monolayer Al2Te3 in the α-In2Se3 structure, uniform polarization switching, lattice not relaxed, at the highest-energy point of the path
functional: r2SCAN+rVV10
remark: not checked against measurements
d_min(Al–Te) for Al with CN = 6: 2.65 Å
distance from 6-coordinate Al to its farthest Te neighbor: 3.54 Å